DFT results

crystal & case & method & quadrupole coupling eQVzz/h of ⁶⁹Ga [MHz] & field-gradient asymmetry η & net spin on the atom (in its Voronoi cell) [electrons] & net s spin on the atom (in its PAW sphere) [electrons] & net p spin on the atom (in its PAW sphere) [electrons] & net d spin on the atom (in its PAW sphere) [electrons] \\
\hline
alpha-GaN & defect pair of B replacing Ga and a F interstitial defect (B_Ga–F_i), charge 0, spin 1/2, about Cs symmetry, nucleus: Ga with 4 N at 1.92 to 1.95 Å, 1.92 Å from the atom with the most spin & HSE06 & 26.4 & 0.00 & 0.005 & -0.002 & -0.004 & 0.008 \\